Computed values

With hybrid DFT (HSE06), we obtain for the hydrogen-sulfur pair (H_i–S_As) in zinc-blende gallium monoarsenide in #216 (defect charge +1, electron spin 1/2, point symmetry close to C_3v) (remark: this charge is never the stable one) a net unpaired spin on all arsenic atoms combined of 0.19 electrons, a net unpaired spin on all gallium atoms combined of 0.24 electrons, a net unpaired spin on all hydrogen atoms combined of 0.24 electrons and a net unpaired spin on all sulfur atoms combined of 0.33 electrons.
With r2SCAN on HSE06 geometries, we obtain for As on Si's site next to vanadium (V, which isn't a vacancy) on Si's site in 4H-SiC in P63mc (4H polytype, charge +1, spin 1/2, on the hexagonal site of Si and the quasi-cubic site of Si, about Cs symmetry) a net unpaired spin on all arsenic atoms combined of 0.02 electrons, a net unpaired spin on all carbon atoms combined of -0.04 electrons, a net unpaired spin on all silicon atoms combined of 0.06 electrons and a net unpaired spin on all vanadium atoms combined of 0.96 electrons.